Calculated properties

SrGa2Se2Te2 [Cccm] was studied in DFT-LDA, where its calculated band gap equals 0.86 eV.
Within GW (G0W0@r2SCAN), In₂C₃N₆ [No. 12] (+3% uniaxial strain along [100], other dimensions held) is found to have a calculated band gap of 2.58 eV.